{"formula": "AuAgCd6", "sg": "No. 166", "xc": "DFT (PBE)", "remark": "doubtful", "D(E) averaged from about 0.2 eV below to about 0.2 eV above E_F [states/eV per atom]": 0.288}